Calculated properties

## clean amorphous InGaZnO4, surface O atom (bonded to Ga, In and Zn; 2.5 Å below the adsorbate-free surface's top heavy atom) beside reacted ZnMe2 (split into CH3Zn (on O) and CH3 (on In)), coverage 0.86 per nm²
HSE06 ΔSCF on r²SCAN+rVV10 geometries results
remark: its lab check passed, but had no case like this; one small patch, and a learned potential made the glass; other products may be lower
binding energy E_b of the oxygen 1s level with respect to the vacuum level of the surface without adsorbates (calibrated to one measured line): 536.03 eV
O 1s core-level shift with respect to the substrate line: -0.02 eV

## non-crystalline SiO2 with 4.1 surface OH groups per square nanometer, reaction C2F3O2* + H* → CF3COOH at a full inhibitor layer of CF3COOH (bound by CF3COOH + OH* → C2O2F3* + H2O; 3.4 per nm²), 1.45 nm² cell
HSE06-D3(BJ)//r²SCAN+rVV10 results
remark: r2SCAN+rVV10 missed its lab check on layers' densities and losses; a lower path may exist; one patch of a glass that a learned potential made; the products lie above the transition state; the slab has a lower form
energy barrier: 0.67 eV

## anatase (TiO2), Zn_Ti, with the pure elements as reservoirs
r²SCAN with HSE06 band edges results
remark: not checked against measurements
formation energy with the Fermi level at midgap: 7.68 eV
energetically most favorable charge state, Fermi level halfway between VBM and CBM: -2 e

## a free-standing (111) film of 5 cation layers cut from monoclinic (P21/c) HfO2, with 2 H2O taken up on each face per 49 Å² cell
r²SCAN+rVV10 results
remark: this method missed its lab check
surface energy γ (mean of both faces, relative to the crystal and free H2O at 0 K): 0.52 J m-2
E_ads per H2O on the clean slab (negative if exothermic): -1.839 eV

## [010](201) symmetrical tilt boundary in rutile-type SnO2
DFT-PBEsol results
remark: not checked against measurements; may depend on the cell's size
work of separation: 1.45 J m-2

## reaction Al(N(CH3)2)(dmap)* → Al(dmap)* + N(CH3)2* on Al/Ni-terminated NiAl(110), dmap: 1-dimethylamino-2-propoxide
rev-vdW-DF2 results
remark: this method puts whole depositions too far uphill
reaction energy at infinite separation of the adsorbed species: 0.93 eV

## alpha-Al2O3 (R-3c), H_i–Va_O pair, charge -3, C1 symmetry, local vibrational mode: the highest of 3
DFT-r2SCAN results
harmonic frequency shift on replacing the defect's hydrogen with deuterium: -554.4 1/cm
ν(H)/ν(D) (harmonic, H → D at the defect): 1.395

## reaction CHI2(g) + e⁻ → CHI⁻(g) + I(g)
B2GP-PLYP-D3(BJ)//ωB97X-D3(BJ) results
remark: not checked against measurements
E_th (thermochemical, 0 K): 0.84 eV

## tin on the indium site with added hydrogen near the interface of a-HfO2 on a-In3GaZn2O8, 6.6 Å into the amorphous In3GaZn2O8 from interface 1
DFT-HSE06 results
remark: one site in one model; not checked against measurements
reaction energy for defect passivation using H2 molecules as source or sink of atoms, Fermi level at the middle of the amorphous In3GaZn2O8 band gap (exothermic negative): -1.72 eV

## Ir(111) with a quarter monolayer of O adsorbed at fcc hollows in a (2×2) pattern, Ru atom (bonded to 4 O) of intact adsorbed RuO4, coverage 0.98 per nm²
r²SCAN ΔSCF on r²SCAN+rVV10 geometries results
remark: not checked against measurements; a bond of the surface opens; less sure for a transition metal in a compound
Ru 3d5/2 chemical shift from ruthenium bonded to 4 O in the free RuO4 molecule, vacuum-referenced by adding the adsorbate-free surface's work function: -7.49 eV
ruthenium 3d5/2 chemical shift (initial-state part, relative to ruthenium bonded to 4 O in RuO4 vapour, after adding the work function of the surface without adsorbates): -3.03 eV
relaxation contribution to the Ru 3d5/2 chemical shift relative to Ru bonded to 4 O in the free RuO4 molecule, after addition of the adsorbate-free substrate's work function: -4.46 eV

## bare Mo(110), reaction TiCl2* → TiCl* + Cl* (further dissociation; following TiCl4 → TiCl3* + Cl* and then TiCl3* → TiCl2* + Cl*; the grafted Ti is bonded to four Mo of the surface), 1.12 nm² cell
RPBE//r²SCAN+rVV10 results
remark: not checked against measurements; the initial surface has a lower form
ΔE_rxn: 0.03 eV
reaction energy to the product at the most stable site found: -0.03 eV

## bare Ru(0001), reaction Ta(NMe2)5 → C10H29N5Ta* + H* (by C-H scission; Ta(NMe2)5 = pentakis(dimethylamido)tantalum) at a full inhibitor layer of butanethiol (bound by BuSH → C4H9S* + ½ H2; 5.7 per nm²), less one molecule per cell,, 1.57 nm² cell, gas at 10 Pa
transition-state theory on rev-vdW-DF2//r²SCAN+rVV10 results
remark: not checked against measurements; from a constrained structure, not a true saddle; with estimated vibrations
Arrhenius activation energy of the surface reaction starting from the adsorbed state at 250 °C: 4.50 eV
common logarithm of the forward reaction rate coefficient (per second, from the adsorbed state) at 250 °C: -33.8
log10 of the reaction probability per surface collision at 250 °C: -48.6

## gas-phase reaction Sc(thd)3 → Sc(thd)2 + thd, thd: 2,2,6,6-tetramethyl-3,5-heptanedionato
a collision-limit estimate on ωB97M(2)//PBE0-D3(BJ) results
remark: not checked against measurements; the functionals disagree widely
upper limit of log10 k∞ (k∞ in s⁻¹) at 200 °C: -36.2
upper limit of log10 k∞ (k∞ in s⁻¹) at 300 °C: -26.0
upper limit of log10 k∞ (k∞ in s⁻¹) at 400 °C: -18.9

## step RhCl3(ad) + Al(ad) → RhCl2(ad) + AlCl(ad) on the Al/Rh termination of RhAl(110)
RPBE//rev-vdW-DF2 results
remark: a lower minimum lies just before the saddle; no saddle was found on the path; the top lies below the separated reactants or products
E_max(proposed path) − ΣE(separately adsorbed reactants): -0.65 eV

## amorphous InGaO_x (In/Ga = 3/1), O atom (bonded to 4 In; 3.08 Å from the defect) at interstitial H (charge +1; as a hydroxyl; nearest metals In at 2.6 Å, In at 2.6 Å, Ga at 2.8 Å, In at 2.8 Å and In at 3.2 Å)
DFT-r2SCAN results
remark: such values missed their lab check; a learned potential made the glass; includes a lasting rearrangement of the glass
oxygen-17 quadrupolar coupling C_Q: -2.26 MHz
asymmetry parameter of the nuclear quadrupole interaction: 0.72

## diamond cubic Si (Fd-3m), interstitial O next to interstitial O, charge 0, Cs symmetry, local vibrational mode: the highest of 4, an asymmetric Si-O-Si stretch
DFT-r2SCAN results
ω_harm: 1076 1/cm
harmonic mode frequency ω (64-site supercell, Brillouin zone sampled at one point): 1048 1/cm
vibrational frequency in the harmonic approximation with both oxygen atoms of the defect as oxygen-18 rather than oxygen-16: 1027 1/cm

## CH3NHCHCH2 adsorbed on Co/Si-terminated CoSi(100)
rev-vdW-DF2 results
ΔZPVE on adsorption: 0.08 eV
Bader net charge Q_ads: -0.28 e
Δφ on adsorption at 1.17 nm² per adsorbate: -0.92 eV
highest harmonic wavenumber of the adsorbate: 3296 1/cm

## gaseous GaH(OH2), name: aquahydridogallium
ωB97X-D3(BJ) results
Ga–H interatomic distance (central atom to ligand): 1.689 Å
d(Ga–O): 2.415 Å
H-Ga-O bond angle: 78 deg

## amorphous HfO2/amorphous InGaZnO4 heterostructure, In atom (bonded to 5 O at 2.08 to 2.18 Å; 2.6 Å from the defect's centre; 4.5 Å into the amorphous InGaZnO4 from the interface) at an O vacancy (charge 0; 5.2 Å into the amorphous InGaZnO4 from the interface) in a stack
HSE06 ΔSCF results
remark: atoms' shifts narrowly missed their lab check; one small model of the interface
ΔBE(In 3d) vs. the interior mean of defect-free amorphous InGaZnO4: 0.00 eV

## Sb-doped Si3Ge (P-4m2, 0.694% of Si sites substituted, 2.5×10²⁰ cm⁻³), ordered alloy, periodic array of neutral dopants, site beside 2 Si and 2 Ge, at the undoped r2SCAN lattice, site symmetry mm2, no spin-orbit coupling
TASK on r²SCAN geometries results
remark: the same calculation in HSE06 missed its lab check; another form is close in energy, and other methods may prefer it
rigid-band optical mass m*_opt along c of the undoped crystal at matched electron density: 0.321 m_0
in-plane (⊥ c) electron optical mass for the rigid-band host at equal carrier concentration: 0.557 m_0

## NiAs-type RhTe
DFT-PBEsol results
remark: not checked against measurements
(ħω_p,a)²: 30.2 eV²
squared Drude plasma frequency (ħω_p)² along c: 44.7 eV²

## the gas-phase dissociative electron attachment e⁻ + MnO3 → MnO2 + O⁻
r²SCAN-D4//ωB97X-D3(BJ) results
remark: not checked against measurements; the double hybrid and the other functionals disagree
E_th (thermochemical, 0 K): 2.99 eV

## NiScSi3 (Cmmm), r2SCAN structure, axes c < a < b
DFT-r2SCAN results
G/A (ballistic) across (001): 0.462 ×10¹⁵ S/m²
G/A (ballistic) across (100): 0.488 ×10¹⁵ S/m²
G/A (ballistic) across (010): 0.227 ×10¹⁵ S/m²
G/A (ballistic) across (110): 0.481 ×10¹⁵ S/m²
G/A (ballistic) across (101): 0.444 ×10¹⁵ S/m²
G/A (ballistic) across (011): 0.456 ×10¹⁵ S/m²

## the reaction Al(C2H5)F* → Al(C2H5)* + F* on Al/Co-terminated CoAl(110)
harmonic transition-state theory on rev-vdW-DF2 results
remark: this method missed its lab check on barriers
base-10 logarithm of the forward reaction rate constant in s⁻¹ at 200 °C: 6.4
base-10 logarithm of the forward reaction rate constant in s⁻¹ at 300 °C: 7.5
base-10 logarithm of the forward reaction rate constant in s⁻¹ at 400 °C: 8.3
log10 of the site-normalized backward rate constant in s⁻¹ at unit coverages, 300 °C: 12.2

## an adlayer of atomic Br on N-terminated ε-TaN(10-11), 1.12 nm² cell
RPBE//rev-vdW-DF2 results
remark: not checked against measurements
average formation energy per adsorbed species at 0.9 per square nanometre, relative to Br2 in the gas phase: -2.63 eV
average formation energy per adsorbed species at 1.8 per square nanometre, relative to Br2 in the gas phase: -2.63 eV
average formation energy per adsorbed species at 3.6 per square nanometre, relative to Br2 in the gas phase: -2.62 eV
average formation energy per adsorbed species at 4.5 per square nanometre, relative to Br2 in the gas phase: -2.37 eV
average formation energy per adsorbed species at 5.4 per square nanometre, relative to Br2 in the gas phase: -2.19 eV
average formation energy per adsorbed species at 6.3 per square nanometre, relative to Br2 in the gas phase: -2.00 eV

## BaPd2Sb2 (I4/mmm), r2SCAN structure
r²SCAN+SOC results
remark: without dispersion, so weakly bound layers or chains may lie too far apart
G/A (ballistic) across (001): 0.514 ×10¹⁵ S/m²
G/A (ballistic) across (100): 0.439 ×10¹⁵ S/m²
G/A (ballistic) across (110): 0.426 ×10¹⁵ S/m²
G/A (ballistic) across (101): 0.454 ×10¹⁵ S/m²
G/A (ballistic) across (111): 0.440 ×10¹⁵ S/m²

## aqueous [Au(NH3)4]³⁺, square planar, singlet
ωB97M-V/SMD//B3LYP-D4 with 12 explicit outer waters results
net intrinsic atomic orbital charge of the outer-sphere water molecules: 0.53 e

## a-Si3N4 with 4.3 NH2/nm² and 4.3 NH/nm², reaction [C2H2O2]H* + RuO4 → [C2H2O2]ORuO2(OH)* at a full inhibitor layer of acetic acid (bound by AcOH + NH2* → C2H3O2* + NH3; 4.3 per nm²), 1.16 nm² cell, gas at 10 Pa
transition-state theory on optB88-vdW//r²SCAN+rVV10 results
remark: not checked against measurements; from a constrained structure, not a true saddle; its edge-sharing tetrahedra may be unusually reactive; one patch of a glass that a learned potential made; the slab has a lower form; with estimated vibrations
Arrhenius activation energy of the surface reaction starting from the adsorbed state at 250 °C: 1.06 eV
common logarithm of the forward reaction rate coefficient (per second, from the adsorbed state) at 250 °C: 1.1
log10 of the reverse rate constant in s⁻¹ at 250 °C: 0.1
log10 of the reaction probability per surface collision at 250 °C: -8.8

## gaseous AlF3, name: aluminium trifluoride
B2GP-PLYP-D3(BJ)//ωB97X-D3(BJ) results
IE_v: 15.02 eV
adiabatic ionisation potential (AIP): 14.39 eV

## Ag (Fm-3m), B step edge (close-packed, triangular microfacet) on the (111) face, unreconstructed, one layer high, from the vicinal (775) surface with terraces 15.7 Å wide
DFT-PBEsol results
step relaxation energy per period (unrelaxed minus relaxed): 39 meV
broken-bond count per step-edge repeat length (terrace contribution subtracted, neighbour cut-off 3.44 Å): 2
translational period parallel to the ledge: 2.87 Å
height difference between adjacent terraces: 2.34 Å

## the reaction Cu(C2H5)* → Cu* + C2H5* on Cu(111)
optB88-vdW//rev-vdW-DF2 results
remark: the same calculation in rev-vdW-DF2 missed its lab check
activation energy from the adsorbed reactant: 0.52 eV

## reaction of H2O2 with Ge(SiH3)(OSiH3)3 in water to give H2O and Ge(OSiH3)4, undissociated molecules at 1 mol/L in pure water, no explicit solvent
ωB97M-V/SMD//B3LYP-D4 results
remark: checked against only a few measurements
ΔG_rxn at 25 °C: -431.9 kJ/mol
ΔE_rxn (electronic): -444.8 kJ/mol